Relaxed structures from a DFT study of these cases:
- an N vacancy with added H near the interface of Si3N4 on the polar faces of Al0.25Ga0.75N
- an N vacancy near the interface of Si3N4 on the polar faces of Al0.25Ga0.75N

They can include metastable forms and reference structures, such as a clean host or a free molecule. Learned potentials proposed many of the starting structures, and made any amorphous part.

A periodic cell (Al20Ga55H22N145Si50, charge -2), relaxed in r2SCAN:
292
Lattice="11.4786 0 0 -0.4415 11.4701 0 -0.3003 -0.2072 23.7841" pbc="T T T"
H 7.302 10.344 0.011
N 10.19 1.168 0.429
N 0.079 6.59 0.526
N 0.779 3.422 0.682
N 9.201 4.408 0.674
N 1.693 0.423 0.846
N 7.027 1.983 0.774
N 6.162 5.058 0.773
N 2.157 8.885 0.809
N 10.597 9.675 0.789
N 4.333 11.066 0.799
N 3.973 2.719 0.907
N 3.142 5.79 0.891
N 8.345 7.385 0.909
N 5.269 8.037 0.898
N 7.486 10.421 0.998
Ga 8.779 2.49 1.229
Al 0.423 1.642 1.29
Ga 11.014 4.814 1.339
Ga 1.829 7.03 1.342
Ga 10.187 7.844 1.315
Al 9.268 10.952 1.296
Ga 6.563 0.285 1.429
Ga 3.403 0.899 1.428
Ga 2.603 4.069 1.361
Al 4.797 6.263 1.436
Al 0.881 10.194 1.364
Ga 5.795 3.226 1.456
Ga 7.897 5.594 1.462
Ga 7.011 8.631 1.531
Ga 3.927 9.317 1.494
N 0.381 1.738 3.212
N 8.818 2.514 3.232
N 9.249 10.931 3.207
N 2.592 4.051 3.33
N 11.002 4.825 3.254
N 1.762 7.108 3.331
N 10.136 7.838 3.268
N 0.889 10.084 3.274
N 6.55 0.213 3.364
N 3.509 0.955 3.365
N 5.711 3.335 3.383
N 7.861 5.556 3.372
N 4.846 6.327 3.352
N 6.969 8.614 3.434
N 3.918 9.318 3.408
Ga 1.706 0.446 3.911
Ga 10.123 1.238 3.921
Ga 7.032 2.014 3.948
Ga 0.835 3.504 3.93
Ga 9.239 4.283 3.937
Al 3.059 5.818 3.899
Ga 10.576 9.649 3.908
Ga 3.924 2.764 3.962
Al 6.119 5.073 3.985
Ga -0.004 6.593 3.961
Ga 8.363 7.354 3.975
Al 5.236 8.078 4.005
Al 2.155 8.853 3.971
Ga 7.476 10.435 3.966
Ga 4.362 11.147 4.027
N 3.007 5.844 5.816
N 1.703 0.465 5.864
N 10.105 1.232 5.864
N 7.003 1.965 5.895
N 3.908 2.762 5.895
N 0.788 3.549 5.877
N 9.271 4.304 5.879
N 6.121 5.06 5.856
N -0.018 6.558 5.909
N 8.351 7.374 5.899
N 5.203 8.14 5.873
N 2.174 8.852 5.862
N 10.548 9.656 5.85
N 7.433 10.463 5.906
N 4.38 11.138 5.963
Al 6.556 0.223 6.535
Ga 0.392 1.748 6.54
Ga 8.773 2.504 6.519
Ga 5.678 3.269 6.538
Ga 2.581 4.052 6.518
Al 10.998 4.803 6.512
Ga 7.893 5.568 6.494
Ga 4.777 6.334 6.514
Al 1.732 7.097 6.48
Ga 10.13 7.88 6.526
Ga 6.985 8.653 6.508
Al 3.899 9.375 6.515
Ga 0.843 10.146 6.534
Ga 9.224 10.922 6.538
Ga 3.465 0.978 6.56
N 6.539 0.238 8.417
N 8.752 2.515 8.449
N 10.993 4.801 8.402
N 7.837 5.573 8.415
N 1.724 7.103 8.363
N 6.943 8.642 8.44
N 3.915 9.344 8.388
N 3.418 1.02 8.496
N 0.407 1.722 8.483
N 5.634 3.304 8.475
N 2.611 4.014 8.462
N 4.817 6.344 8.452
N 10.109 7.922 8.459
N 0.846 10.19 8.481
N 9.214 10.925 8.478
Ga 9.198 4.321 9.032
Al 6.101 5.064 9.037
Ga -0.037 6.613 9.027
Ga 8.315 7.38 9.02
Al 5.211 8.119 9.036
Al 1.706 0.464 9.144
Ga 10.089 1.249 9.111
Ga 6.964 2.012 9.126
Al 3.902 2.765 9.14
Ga 0.847 3.521 9.135
Ga 3.019 5.817 9.096
Ga 2.156 8.871 9.111
Ga 7.418 10.434 9.091
Ga 4.302 11.16 9.089
Ga 10.566 9.71 9.194
N 6.127 5.095 10.892
N -0.028 6.651 10.947
N 8.335 7.412 10.926
N 5.197 8.13 10.916
N 1.554 0.433 10.987
N 10.033 1.316 11.043
N 3.914 2.826 10.995
N 9.179 4.326 10.953
N 2.948 5.858 11.027
N 7.422 10.438 11.036
N 4.273 11.058 10.979
N 7.006 2.002 11.088
N 0.805 3.499 11.123
N 2.168 8.823 11.075
N 10.538 9.747 11.198
Ga 10.964 4.867 11.52
Ga 6.412 0.178 11.627
Al 0.337 1.695 11.636
Al 8.749 2.586 11.586
Ga 7.839 5.647 11.562
Ga 4.768 6.321 11.557
Ga 10.089 7.912 11.609
Ga 6.967 8.634 11.567
Al 3.919 9.332 11.608
Ga 5.646 3.321 11.685
Al 1.668 7.083 11.673
Ga 9.121 11.035 11.737
Ga 2.626 4.04 11.791
Ga 0.937 10.165 11.841
Ga 3.344 0.976 12.031
H 0.181 1.472 13.217
N 8.947 2.93 13.394
N 10.784 5.199 13.448
N 5.742 3.703 13.547
N 8.069 5.779 13.486
N 4.838 6.319 13.46
N 1.386 7.147 13.546
N 9.978 7.819 13.508
N 6.98 8.334 13.472
N 5.672 11.195 13.453
N 4.007 8.815 13.578
H 6.633 4.168 13.702
N 2.954 4.301 13.67
N 9.036 -0.04 13.793
H 4.551 1.803 13.813
N 1.486 9.803 13.835
H -0.023 4.53 13.861
Si 9.136 4.558 13.921
H 4.168 9.775 13.922
Si 8.375 7.418 14.006
Si 5.432 7.755 14.044
Si -0.22 6.838 14.107
Si 4.569 4.786 14.158
H 0.434 2.617 14.273
Si 2.358 8.359 14.314
H 9.362 10.966 14.328
Si 5.525 1.008 14.507
Si 8.772 1.687 14.547
Si 6.998 11.046 14.492
N 0.544 3.356 14.983
N 7.209 1.272 15.105
Si 2.183 3.854 15.102
Si 0.858 10.588 15.131
N 1.479 0.782 15.45
N 9.2 4.323 15.592
N 10.632 10.618 15.559
N 3.327 2.674 15.744
N 8.442 7.818 15.729
N 10.044 1.815 15.767
N 5.65 7.655 15.763
N 4.588 0.274 15.884
N 4.656 4.833 15.942
N -0.39 6.779 15.869
N 6.615 10.134 15.878
Si 10.603 3.431 15.993
N 2.779 8.052 16.018
Si -0.157 0.784 16.145
Si 2.993 1.118 16.211
H 9.066 5.123 16.194
N 1.926 5.213 16.252
Si 7.013 8.532 16.331
Si 9.798 7.565 16.741
Si 4.52 3.319 16.796
Si 4.33 7.881 16.764
N 1.26 10.006 16.786
H 6.353 1.973 16.901
Si 5.232 10.762 16.853
Si 0.489 5.726 16.995
Si 3.41 5.344 17.063
Si -0.389 10.178 17.169
N 11.056 4.177 17.451
Si 2.485 9.142 17.485
N 4.237 9.477 17.501
N 5.652 2.313 17.566
H 6.79 6.04 17.686
N 10.283 8.888 17.803
N -0.195 0.289 17.882
N 2.568 1.285 17.882
N 9.388 6.42 17.938
N 3.999 6.661 17.967
N 7.048 8.694 18.046
N 6.791 0.068 18.084
N 3.479 3.954 18.067
H 1.876 0.624 18.209
H 8.717 2.139 18.367
N 0.599 6.723 18.447
Si 7.912 5.991 18.634
Si 7.314 10.299 18.746
Si 2.665 2.693 18.841
N 9.571 2.182 18.921
Si 10.028 3.861 18.866
Si 5.862 1.254 19.017
Si 10.252 0.645 19.24
N 8.336 4.421 19.161
Si 10.556 6.482 19.214
N 2.054 8.862 19.246
N 8.91 10.611 19.343
Si 10.076 9.265 19.494
Si 6.449 8.074 19.602
Si 4.236 6.241 19.671
Si 1.586 7.259 19.808
N 4.882 -0.066 19.852
N 1.294 2.997 19.901
N 10.901 4.94 19.91
N 5.417 4.902 19.997
N 3.796 2.316 20.056
N 2.532 5.83 20.146
N 7.487 6.834 20.112
N 6.404 2.471 20.212
N 9.899 7.737 20.176
N 4.843 7.872 20.162
N 6.567 9.711 20.185
Si 7.115 4.039 20.269
Si 1.101 4.635 20.455
N -0.084 9.888 20.47
Si 1.65 10.099 20.512
N 2.034 0.389 20.641
Si 4.925 3.377 20.609
Si 3.711 0.767 20.746
Si 4.716 9.708 20.664
N 10.797 0.872 20.939
Si 0.879 1.656 21.024
H -0.481 10.699 20.963
Si 8.692 7.341 21.32
N 0.701 7.317 21.436
H 0.132 8.165 21.41
N 3.089 9.884 21.577
Si 7.201 10.031 21.774
N 8.248 0.23 22.024
N 7.367 4.372 21.997
N 0.73 4.713 22.159
N 9.559 6.012 22.224
N 8.189 8.713 22.169
Si 9.672 1.217 22.325
N 9.909 2.996 22.321
N 4.722 3.673 22.291
N 5.491 10.053 22.283
H 7.437 0.765 22.353
N 4.185 0.938 22.391
H 5.532 6.21 22.413
H 2.408 2.736 22.483
Si -0.149 6.17 22.503
Si 0.195 3.178 22.715
Si 8.93 4.407 22.681
Si 5.869 4.825 22.801
Si 4.059 10.796 22.84
Si 3.762 2.466 22.986
H 10.235 9.445 23.55
H 1.95 8.662 23.573
H 7.981 7.337 23.682
H 4.997 7.903 23.663

A periodic cell (Al20Ga55H22N145Si50, charge +2), relaxed in r2SCAN:
292
Lattice="11.4786 0 0 -0.4415 11.4701 0 -0.3003 -0.2072 23.7841" pbc="T T T"
N 10.138 1.187 0.402
N 0.082 6.589 0.532
N 6.661 2.045 0.583
N 0.801 3.425 0.672
N 9.187 4.415 0.655
N 1.701 0.438 0.812
N 6.181 5.096 0.811
N 2.135 8.87 0.821
N 10.586 9.699 0.785
N 4.279 11.022 0.79
N 4.051 2.68 0.907
N 3.163 5.792 0.895
N 8.349 7.423 0.907
N 5.266 8.057 0.907
N 7.445 10.482 0.98
Ga 8.73 2.518 1.125
Al 0.416 1.652 1.282
Ga 2.654 4.046 1.288
Ga 11.028 4.814 1.339
Ga 10.197 7.862 1.319
Al 9.246 10.959 1.294
Ga 6.471 0.258 1.435
Ga 1.826 7.01 1.363
Al 0.873 10.2 1.361
Ga 3.377 0.906 1.498
Ga 7.922 5.64 1.479
Al 4.798 6.298 1.457
Ga 7.006 8.661 1.532
Ga 3.891 9.282 1.532
Ga 5.73 3.413 1.708
N 8.734 2.496 3.128
N 0.362 1.732 3.199
N 9.23 10.927 3.2
N 6.522 0.234 3.347
N 2.601 4.033 3.297
N 10.99 4.809 3.25
N 1.758 7.097 3.346
N 10.135 7.84 3.271
N 0.883 10.089 3.274
N 3.488 0.95 3.408
N 7.857 5.566 3.383
N 4.847 6.329 3.372
N 6.96 8.624 3.435
N 3.906 9.315 3.434
N 5.708 3.353 3.538
Ga 1.675 0.436 3.941
Ga 10.096 1.237 3.887
Ga 0.838 3.498 3.919
Ga 9.22 4.273 3.914
Al 3.056 5.804 3.903
Ga 10.57 9.65 3.912
Ga 7.024 1.993 4.007
Ga 3.878 2.757 4.02
Ga -0.014 6.584 3.966
Ga 8.366 7.369 3.985
Al 5.231 8.081 4.028
Al 2.138 8.847 3.991
Ga 7.464 10.437 3.967
Al 6.128 5.121 4.058
Ga 4.342 11.137 4.057
N 10.097 1.233 5.841
N 3.008 5.829 5.828
N 1.695 0.457 5.889
N 7.002 1.949 5.932
N 3.899 2.751 5.941
N 0.791 3.534 5.875
N 9.263 4.284 5.861
N 6.124 5.064 5.909
N -0.023 6.546 5.912
N 8.35 7.367 5.909
N 5.2 8.13 5.896
N 2.165 8.847 5.885
N 10.546 9.654 5.857
N 7.423 10.46 5.907
N 4.377 11.129 5.988
Ga 0.384 1.739 6.548
Ga 8.781 2.496 6.527
Ga 2.569 4.05 6.536
Al 10.996 4.79 6.501
Ga 7.904 5.562 6.511
Ga 4.771 6.327 6.542
Al 1.728 7.084 6.483
Ga 10.131 7.874 6.527
Ga 6.986 8.643 6.516
Al 3.895 9.361 6.531
Ga 9.219 10.919 6.529
Al 6.553 0.203 6.559
Ga 3.455 0.962 6.58
Ga 5.675 3.266 6.554
Ga 0.835 10.139 6.557
N 6.539 0.21 8.447
N 10.998 4.783 8.396
N 7.842 5.551 8.436
N 1.731 7.089 8.37
N 6.95 8.624 8.45
N 3.923 9.327 8.414
N 3.425 0.999 8.529
N 0.418 1.698 8.513
N 8.765 2.498 8.455
N 5.635 3.28 8.499
N 2.612 4.003 8.486
N 4.826 6.315 8.487
N 10.115 7.909 8.463
N 0.85 10.189 8.518
N 9.216 10.915 8.478
Ga 9.212 4.308 9.037
Ga -0.034 6.596 9.024
Ga 8.324 7.36 9.02
Al 5.224 8.09 9.041
Ga 10.094 1.23 9.117
Ga 6.985 1.994 9.105
Al 3.901 2.755 9.115
Ga 0.842 3.512 9.137
Al 6.114 5.032 9.056
Ga 3.02 5.811 9.103
Ga 2.154 8.851 9.116
Ga 7.435 10.406 9.094
Ga 4.309 11.129 9.08
Al 1.719 0.452 9.172
Ga 10.562 9.691 9.189
N 6.13 4.999 10.947
N -0.018 6.638 10.945
N 8.343 7.382 10.925
N 5.208 8.084 10.923
N 3.903 2.763 11.012
N 9.197 4.308 10.954
N 2.962 5.836 11.046
N 4.26 11.046 11.015
N 1.689 0.454 11.096
N 10.071 1.291 11.058
N 7.039 1.976 11.072
N 0.817 3.49 11.134
N 2.176 8.803 11.079
N 7.43 10.409 11.051
N 10.557 9.753 11.205
Ga 10.968 4.864 11.53
Ga 6.462 0.163 11.601
Al 8.786 2.575 11.585
Ga 5.671 3.229 11.64
Ga 7.862 5.618 11.581
Ga 4.783 6.267 11.562
Ga 10.098 7.899 11.602
Ga 6.98 8.594 11.569
Al 3.924 9.264 11.613
Ga 3.477 0.968 11.72
Al 0.353 1.703 11.663
Al 1.667 7.069 11.679
Ga 2.602 4.052 11.794
Ga 9.129 11.021 11.761
Ga 0.941 10.116 11.866
H 0.236 1.497 13.243
H 3.74 1.134 13.304
N 6.077 -0.002 13.433
N 8.93 2.943 13.391
N 10.787 5.201 13.454
N 8.066 5.77 13.496
N 4.997 6.102 13.463
N 9.983 7.82 13.496
N 6.965 8.282 13.457
N 1.387 7.157 13.551
N 4.046 8.69 13.562
N 5.566 3.139 13.74
N 2.949 4.256 13.674
N 9.003 -0.002 13.81
N 1.573 9.844 13.816
H -0.021 4.538 13.873
Si 9.137 4.566 13.933
H 4.256 9.626 13.949
H 6.539 3.383 13.961
Si 8.384 7.414 14
Si 5.473 7.614 14.044
Si -0.221 6.843 14.11
Si 4.55 4.65 14.223
H 0.435 2.652 14.288
Si 2.372 8.35 14.319
Si 5.578 1.337 14.447
H 9.306 10.973 14.355
Si 6.941 11.181 14.495
Si 8.816 1.721 14.569
N 0.542 3.384 15.005
Si 2.164 3.885 15.131
Si 0.895 10.618 15.108
N 7.237 1.382 15.16
N 1.52 0.817 15.425
N 10.664 10.655 15.517
N 9.191 4.325 15.604
N 8.448 7.853 15.71
N 4.636 0.46 15.795
N 10.074 1.839 15.775
N 3.351 2.73 15.755
N 5.663 7.65 15.76
N 6.572 10.174 15.805
N -0.387 6.794 15.865
Si 10.605 3.46 16.018
N 4.699 4.83 15.965
N 2.79 8.056 16.019
Si -0.121 0.812 16.125
Si 3.013 1.171 16.202
H 9.039 5.127 16.201
N 1.944 5.246 16.256
Si 7.015 8.576 16.288
Si 9.797 7.586 16.729
Si 4.35 7.928 16.756
N 1.272 10.03 16.753
Si 5.238 10.852 16.775
H 6.388 2.05 16.938
Si 4.525 3.347 16.86
Si 0.495 5.758 16.998
Si 3.429 5.387 17.066
Si -0.379 10.198 17.133
N 4.229 9.572 17.424
N 11.068 4.212 17.463
Si 2.49 9.176 17.462
N 5.681 2.369 17.613
H 6.784 6.064 17.698
N 10.292 8.914 17.775
N -0.159 0.314 17.857
N 2.611 1.316 17.889
N 9.39 6.444 17.933
N 6.806 0.104 18.048
N 4.035 6.699 17.965
N 7.048 8.742 18.009
N 3.486 4.002 18.093
H 1.88 0.675 18.178
H 8.777 2.158 18.297
N 0.606 6.753 18.446
Si 7.919 6.014 18.632
Si 7.331 10.334 18.714
Si 2.665 2.737 18.848
N 9.587 2.207 18.914
Si 10.036 3.891 18.876
Si 5.925 1.28 19.011
Si 10.283 0.674 19.214
N 8.333 4.441 19.165
Si 10.56 6.515 19.209
N 2.081 8.889 19.221
N 8.928 10.648 19.308
Si 10.085 9.296 19.462
Si 6.472 8.108 19.569
Si 4.242 6.268 19.676
Si 1.595 7.288 19.798
N 4.936 -0.013 19.892
N 1.278 3.027 19.873
N 10.902 4.977 19.919
N 3.756 2.381 20.123
N 5.403 4.909 20.07
N 2.543 5.863 20.139
N 7.496 6.869 20.107
N 4.865 7.91 20.142
N 9.909 7.777 20.165
N 6.585 9.75 20.164
N 6.421 2.468 20.255
Si 7.119 4.072 20.279
Si 1.105 4.671 20.443
N -0.072 9.922 20.432
Si 1.652 10.097 20.484
Si 4.745 9.715 20.635
N 2.068 0.394 20.654
Si 3.716 0.808 20.686
Si 4.934 3.376 20.67
N 10.835 0.912 20.927
H -0.466 10.723 20.943
Si 0.913 1.687 20.998
Si 8.71 7.383 21.313
N 0.715 7.354 21.43
H 0.126 8.187 21.397
N 3.089 9.852 21.561
H 7.483 0.895 21.67
Si 7.231 10.063 21.753
N 8.256 0.28 21.946
N 7.403 4.41 22.002
N 0.768 4.744 22.155
N 9.585 6.055 22.223
N 8.21 8.757 22.171
Si 9.684 1.249 22.288
N 9.956 3.025 22.309
N 5.505 10.073 22.265
N 4.869 3.548 22.381
H 5.465 6.188 22.429
N 4.074 0.887 22.464
Si -0.123 6.202 22.502
Si 0.242 3.215 22.715
Si 8.972 4.45 22.661
H 3.107 0.942 22.832
Si 5.912 4.843 22.825
Si 4.032 10.621 22.846
Si 4.853 2.195 23.38
H 10.224 9.46 23.545
H 1.928 8.623 23.585
H 7.99 7.366 23.678
H 4.979 7.902 23.671
H 6.955 10.192 23.777

A periodic cell (Al20Ga55H22N145Si50, charge +2), relaxed in r2SCAN:
292
Lattice="11.4786 0 0 -0.4415 11.4701 0 -0.3003 -0.2072 23.7841" pbc="T T T"
N 10.12 1.2 0.422
N 0.071 6.603 0.539
N 6.702 2.069 0.633
N 0.779 3.447 0.704
N 9.17 4.426 0.656
N 1.63 0.438 0.825
N 4.032 2.657 0.755
N 6.163 5.139 0.777
N 2.12 8.9 0.816
N 10.557 9.703 0.787
N 4.29 11.033 0.781
N 3.131 5.818 0.899
N 8.33 7.438 0.897
N 5.245 8.075 0.9
N 7.429 10.493 0.979
Ga 8.73 2.526 1.141
Al 0.379 1.663 1.302
Ga 10.981 4.844 1.347
Ga 10.173 7.874 1.317
Al 9.227 10.969 1.297
Ga 3.34 0.87 1.381
Ga 2.478 4.189 1.442
Al 4.778 6.327 1.448
Ga 1.798 7.061 1.368
Al 0.835 10.205 1.363
Ga 6.461 0.257 1.458
Ga 7.906 5.66 1.466
Ga 6.987 8.674 1.524
Ga 3.878 9.308 1.523
Ga 5.72 3.475 1.631
N 8.719 2.513 3.139
N 0.337 1.753 3.214
N 9.211 10.939 3.204
N 3.475 0.975 3.326
N 10.967 4.828 3.259
N 10.114 7.851 3.271
N 0.861 10.098 3.275
N 6.508 0.248 3.358
N 2.563 4.061 3.354
N 7.831 5.576 3.372
N 4.822 6.347 3.364
N 1.74 7.115 3.351
N 6.943 8.637 3.43
N 3.886 9.333 3.429
N 5.661 3.368 3.464
Ga 1.668 0.454 3.913
Ga 10.072 1.246 3.899
Ga 9.195 4.289 3.919
Al 3.042 5.843 3.937
Ga 10.55 9.661 3.915
Ga 6.996 2.018 3.988
Ga 3.86 2.753 4.003
Ga 0.786 3.506 3.955
Al 6.1 5.13 4.038
Ga -0.035 6.603 3.974
Ga 8.344 7.379 3.983
Al 5.214 8.101 4.023
Al 2.121 8.867 3.993
Ga 7.448 10.447 3.972
Ga 4.314 11.161 4.037
N 10.081 1.242 5.847
N 2.995 5.845 5.842
N 1.686 0.469 5.869
N 6.981 1.968 5.913
N 3.883 2.759 5.921
N 0.771 3.545 5.893
N 9.247 4.296 5.862
N 6.106 5.067 5.89
N -0.037 6.558 5.917
N 8.334 7.375 5.906
N 5.186 8.14 5.891
N 2.151 8.858 5.885
N 10.531 9.663 5.859
N 7.408 10.469 5.907
N 4.357 11.144 5.971
Al 6.535 0.217 6.548
Ga 8.762 2.507 6.524
Ga 2.557 4.058 6.538
Al 10.977 4.803 6.512
Ga 7.884 5.57 6.509
Ga 4.763 6.338 6.545
Al 1.712 7.099 6.493
Ga 10.115 7.884 6.53
Ga 6.971 8.653 6.517
Al 3.882 9.373 6.527
Ga 9.204 10.927 6.534
Ga 3.44 0.971 6.577
Ga 0.371 1.741 6.551
Ga 5.657 3.276 6.552
Ga 0.823 10.152 6.552
N 6.528 0.218 8.437
N 10.987 4.789 8.402
N 7.829 5.555 8.432
N 1.722 7.096 8.375
N 6.941 8.63 8.449
N 3.916 9.334 8.409
N 3.415 1.005 8.524
N 0.409 1.701 8.512
N 8.753 2.504 8.451
N 5.623 3.287 8.493
N 2.604 4.007 8.484
N 4.82 6.32 8.486
N 10.105 7.914 8.464
N 0.841 10.196 8.513
N 9.206 10.919 8.479
Ga 9.199 4.313 9.039
Ga -0.044 6.602 9.029
Ga 8.314 7.364 9.022
Al 5.216 8.096 9.043
Ga 10.083 1.235 9.117
Ga 6.975 1.999 9.105
Al 3.892 2.759 9.118
Ga 0.834 3.516 9.139
Al 6.105 5.036 9.06
Ga 3.013 5.816 9.105
Ga 2.148 8.859 9.117
Ga 7.424 10.412 9.094
Ga 4.301 11.135 9.081
Al 1.71 0.456 9.173
Ga 10.554 9.697 9.192
N 6.126 4.997 10.949
N -0.02 6.638 10.946
N 8.34 7.38 10.925
N 5.205 8.084 10.924
N 3.9 2.761 11.011
N 9.192 4.308 10.955
N 2.96 5.835 11.046
N 7.425 10.41 11.049
N 4.257 11.048 11.014
N 1.682 0.453 11.092
N 10.065 1.292 11.056
N 7.035 1.977 11.069
N 0.815 3.49 11.133
N 2.175 8.804 11.079
N 10.553 9.753 11.205
Ga 10.965 4.864 11.532
Ga 6.458 0.164 11.604
Al 8.783 2.575 11.588
Ga 5.667 3.226 11.645
Ga 7.858 5.617 11.588
Ga 4.78 6.266 11.568
Ga 10.096 7.899 11.604
Ga 6.978 8.594 11.572
Al 3.923 9.264 11.618
Ga 3.469 0.966 11.724
Al 0.349 1.701 11.662
Al 1.666 7.069 11.679
Ga 2.602 4.051 11.799
Ga 9.125 11.022 11.765
Ga 0.94 10.115 11.871
H 0.231 1.49 13.24
H 3.708 1.118 13.301
N 6.084 -0.001 13.436
N 8.935 2.938 13.394
N 10.793 5.194 13.455
N 8.072 5.763 13.499
N 5.002 6.094 13.466
N 1.395 7.149 13.549
N 9.991 7.812 13.496
N 6.973 8.274 13.457
N 4.054 8.683 13.564
N 5.575 3.129 13.742
N 2.96 4.246 13.675
N 9.014 -0.01 13.808
N 1.579 9.835 13.815
H -0.014 4.529 13.872
Si 9.145 4.559 13.938
H 6.549 3.374 13.958
Si 8.393 7.407 14.004
Si 5.483 7.606 14.047
H 4.262 9.618 13.956
Si -0.212 6.835 14.111
Si 4.559 4.64 14.228
H 0.443 2.643 14.289
Si 2.38 8.341 14.322
H 9.316 10.964 14.354
Si 5.597 1.332 14.465
Si 6.951 11.172 14.495
Si 8.829 1.714 14.573
N 0.552 3.378 15.002
Si 2.175 3.872 15.133
Si 0.907 10.61 15.11
N 7.254 1.372 15.165
N 1.531 0.809 15.42
N 10.676 10.646 15.522
N 9.206 4.319 15.609
N 8.464 7.843 15.713
N 4.65 0.449 15.799
N 10.088 1.832 15.776
N 3.361 2.716 15.756
N 5.679 7.636 15.761
N 6.584 10.161 15.799
N -0.371 6.787 15.866
Si 10.62 3.453 16.022
N 4.712 4.811 15.969
N 2.798 8.043 16.018
Si -0.106 0.804 16.13
Si 3.022 1.158 16.206
H 9.054 5.119 16.207
N 1.96 5.234 16.254
Si 7.029 8.566 16.289
Si 9.815 7.581 16.733
Si 4.36 7.911 16.751
N 1.292 10.025 16.754
Si 5.257 10.839 16.781
Si 4.536 3.328 16.867
H 6.411 2.045 16.958
Si 0.516 5.751 16.998
Si 3.441 5.365 17.071
Si -0.359 10.192 17.137
N 4.247 9.553 17.412
N -0.389 4.202 17.466
Si 2.509 9.168 17.467
N 5.689 2.35 17.62
H 6.811 6.054 17.703
N 10.314 8.906 17.779
N -0.141 0.307 17.86
N 2.615 1.307 17.886
N 9.418 6.436 17.936
N 6.83 0.089 18.045
N 4.045 6.681 17.96
N 7.076 8.733 18.006
N 3.495 3.982 18.1
H 1.922 0.64 18.202
H 8.79 2.148 18.347
N 0.635 6.746 18.446
Si 7.948 6.005 18.635
Si 7.359 10.326 18.718
N 9.621 2.199 18.936
Si 2.697 2.706 18.87
Si 10.067 3.882 18.883
Si 5.914 1.242 19.016
Si 10.317 0.666 19.23
N 8.365 4.431 19.164
Si 10.591 6.507 19.21
N 2.107 8.884 19.226
N 8.958 10.642 19.319
Si 10.118 9.292 19.468
Si 6.499 8.097 19.563
Si 4.266 6.252 19.668
N 4.928 -0.066 19.846
Si 1.623 7.285 19.801
N 1.327 3.014 19.918
N 10.938 4.968 19.923
N 3.815 2.333 20.107
N 5.428 4.889 20.065
N 7.527 6.861 20.107
N 4.893 7.886 20.125
N 6.462 2.445 20.25
N 2.568 5.856 20.15
N 9.943 7.769 20.167
N 6.618 9.733 20.165
Si 7.147 4.049 20.267
N -0.032 9.924 20.428
Si 1.139 4.663 20.457
Si 1.697 10.108 20.5
Si 4.766 9.683 20.636
N 2.118 0.395 20.712
Si 4.97 3.348 20.659
Si 3.789 0.782 20.775
N 10.867 0.908 20.951
Si 0.959 1.668 21.042
H -0.433 10.709 20.956
Si 8.74 7.375 21.309
N 0.74 7.35 21.44
H 0.161 8.19 21.404
H 7.517 0.862 21.593
N 3.128 9.845 21.566
Si 7.246 10.024 21.764
N 8.267 0.261 21.956
N 7.419 4.414 21.992
N 0.787 4.743 22.173
N 9.605 6.045 22.222
N 8.256 8.74 22.181
Si 9.692 1.242 22.29
N 9.964 3.024 22.325
N 5.54 9.952 22.283
N 4.406 0.847 22.386
N 4.911 3.531 22.381
H 5.462 6.203 22.387
Si -0.109 6.203 22.501
Si 0.245 3.217 22.724
Si 8.981 4.451 22.656
Si 5.917 4.863 22.782
Si 4.098 10.662 22.82
Si 5.051 2.089 23.264
H 10.185 9.46 23.547
H 1.917 8.661 23.58
H 7.979 7.4 23.668
H 4.968 7.947 23.664
H 3.175 2.814 23.754
H 6.912 10.222 23.778
